{"formula": "Nb2CoSb", "sg": "No. 11", "xc": "PBEsol", "cell volume per atom [Å³ per atom]": 17.1}
{"formula": "PbGeAs2", "sg": "No. 115", "xc": "HSE06", "remark": "doubtful: it includes the strain energy of another functional's geometry", "formation energy from the elements [eV per atom]": 0.19}
{"formula": "MnPt7", "sg": "No. 139", "case": "uniaxial strain ∥ [001]: +2.25%, transverse dimensions constant", "xc": "r2SCAN", "near-Fermi-level density of states (DOS, window half-width ≈ 0.4 eV) [states/eV per atom]": 1.060, "maximum atom-resolved spin moment [Bohr magnetons]": 4.168}
{"formula": "WFe2AuN", "sg": "P4/mmm", "xc": "LAK", "remark": "not the ground state", "formation energy from the elements [eV per atom]": 0.12}